compound	case	theory	shortest distance from the molecule's Hf to the surface's W [Å]	shortest distance from the molecule's O to the surface's W [Å]	height of the precursor's Hf above the undisturbed layer's top heavy atom [Å]	net Bader charge of the adsorbed molecule [e]
bare W(110) slab	tetraisopropoxohafnium adsorbed on a full inhibitor layer of bis(dimethylamino)dimethylsilane (bound by SiMe2(NMe2)2 → SiC4H12N* + C2H6N*; 1.3 per nm²), less one molecule per cell,, 1.48 nm² cell	r2SCAN+rVV10	3.16	2.13	-0.7	-0.28